We ran BEEF-vdW on CrV4Te4 (I4/m) and found that its calculated bandgap is 0.2 eV.

We ran PET-OMat-S (machine-learned potential) on SrGaAlSe4 (P4/nbm) (remark: without LO-TO splitting) and found that its highest Γ-point phonon frequency is 384 1/cm.